When Mg on Al's site next to Zn on Al's site in wurtzite AlN (P63mc) (charge +1, spin 3/2, about C1 symmetry, nucleus: Zn with 4 N at 1.92 to 2.07 Å, part of the defect, 4.92 Å from the atom with the most spin) is calculated with r²SCAN on HSE06 geometries (remark: the ground state is unsure; the isotropic part lacks core polarization), the a_iso(⁶⁷Zn) is -34.1 MHz and the b(⁶⁷Zn) (hyperfine convention A∥ = a + 2b) is -1.63 MHz.

We ran r²SCAN+rVV10 on the reaction Zr(OCH3)* + F* + Si(CH3)3(OCH3)(g) → Zr(OCH3)2* + SiF(CH3)3(g) at the added Zr atom (originally bonded to 6 F) on β-ZrF4(100) with one added ZrF4 unit (1.54 nm² cell) (remark: not checked against measurements; a state may be metastable) and found that its reaction energy of ligand uptake is -0.42 eV.

We ran r²SCAN+rVV10 on a surface N atom (bonded to H and 3 Ti, and to Si of the adsorbate; donating an H bond to I; 0.2 Å above the adsorbate-free surface's top heavy atom; one of 2 alike) beside reacted SiH2I2 (split into SiH2 (on N) and 2 × I (with no bond to the surface)) on (111)-oriented TiN with one NH on every N site of the next growth layer (coverage 1.08 per nm²) (remark: an idealized termination; other products may be lower) and found that its N-H bond distance is 1.06 angstrom, its smallest bond length d(N–Ti) is 2.13 angstrom, its maximum bond distance r_max(N–Ti) is 2.34 angstrom, its substrate–adsorbate bond distance d(N–Si) is 1.79 angstrom and its H···I distance as donor D in D–H···I is 2.45 angstrom.

We ran HSE on the lithium–fluorine complex (Li_Ga–F_i) in GaN (charge -2, spin 1/2, about Cs symmetry, nucleus: Ga with 4 N at 1.88 to 1.97 Å, 1.88 Å from the atom with the most spin) (remark: the isotropic part lacks core polarization) and found that its principal value of A(⁶⁹Ga) closest to zero is -96.2 MHz, its intermediate-magnitude principal value of the ⁶⁹Ga hyperfine tensor is -103 MHz and its ⁶⁹Ga principal hyperfine coupling constant (largest in magnitude) is -103 MHz.

We ran DD-r²SCAN on the sulfur–lithium complex (S_O–Li_i) in low quartz (SiO2) (net spin 0 μB at charge +1 and 1 μB at charge 0) (remark: one charge is never the lowest (negative U); the pair isn't bound at some charges; one vibration describes it poorly; from an extrapolated curve; such values missed their lab check) and found that its Huang–Rhys factor in charge state 0, starting from the geometry of charge state +1 is 96.

We ran RPBE on the (11-26)[1-100] symmetric tilt grain boundary in hcp Hf (remark: not checked against measurements; a lower structure may exist) and found that its work of separation is 2.90 J/m^2.

When the surface reaction AlF3_ads → AlF2_ads + F_ads on single-crystal Pt(111) is calculated with rev-vdW-DF2 (remark: this method puts whole depositions too far uphill), the energy change of the surface reaction, each species adsorbed on its own is 1.16 eV.

We ran r²SCAN on an added Mo atom in a-Al2SiO5 (charge +2, mean over cells' lowest sites) (remark: a learned potential made the glass) and found that its Bader effective charge of Mo, positive for electron loss is 1.45 e and its net spin moment is 4 μB.

When the gas-phase reaction of W(CO)5 with HF giving the oxidative-addition product WHF(CO)5 is calculated with PBE0-D3(BJ)//ωB97X-D3(BJ) (remark: the same calculation in ωB97M-V missed its lab check on transition metals' reaction enthalpies; the path may end in a higher isomer of the product), the ΔH_rxn at 298 K is -49.1 kJ/mol.

When an H atom (of a hydroxyl; nearest O at 0.987 and 1.59 Å; its O has Ga at 2.00 Å (which has 5 O), Ga at 2.14 Å (6 O), In at 2.32 Å (5 O)) at interstitial H (charge -1; as a hydroxyl; nearest metals Ga at 2.5 Å, Ga at 2.5 Å, Ga at 2.5 Å, Ga at 2.6 Å and In at 2.8 Å) in amorphous oxide of In and Ga in the atomic ratio 1:2 is calculated with r²SCAN (remark: such values missed their lab check, which had only other elements; a learned potential made the glass; metals trap two of the electrons, and in HSE06 such forms are almost never as stable as charge +1; includes a lasting rearrangement of the glass), the ²H quadrupolar coupling constant (C_Q) is 0.217 MHz and the quadrupolar asymmetry is 0.03.

We ran HSE on the calcium–copper complex (Ca_Hf–Cu_i) in monoclinic HfO2 (charge 0, spin 1/2, about C1 symmetry, nucleus: Hf with 7 O at 2.05 to 2.22 Å and 1 Cu at 2.58 Å, 2.58 Å from the atom with the most spin) (remark: hardly checked against measurements for such a metal; the isotropic part lacks core polarization) and found that its ¹⁷⁷Hf principal hyperfine coupling constant (smallest in magnitude) is -4.68 MHz, its ¹⁷⁷Hf A-tensor eigenvalue of intermediate magnitude is -5.02 MHz and its largest-magnitude principal value of the ¹⁷⁷Hf hyperfine tensor is -5.71 MHz.

We ran PBE0-D3(BJ)/SMD//B3LYP-D4 on Si-C bond cleavage of the SiF3-CF3 cluster by the HF2⁻ anion in aqueous solution (pristine or plasma-exposed low-k film model) (3 further explicit waters, etchant at 1 mol/L, associative path) (remark: this method missed its lab check) and found that its Gibbs free energy of the first intermediate (adduct) relative to the separated reactants at 25 °C is -63.9 kJ/mol, its G(TS2) − G(separated reactants) at 25 °C (TS2: Si–F formation + 2 H transfers) is -51.3 kJ/mol, its ΔG(IM2) relative to isolated reactants (adduct, T = 25 °C) is -84.0 kJ/mol, its Gibbs energy of the third transition state relative to the separated reactants (Si-C breaks and 2 H transfers, 25 °C) is 26.6 kJ/mol and its relative Gibbs energy of the post-reaction complex (25 °C, separated reactants as zero) is -187.2 kJ/mol.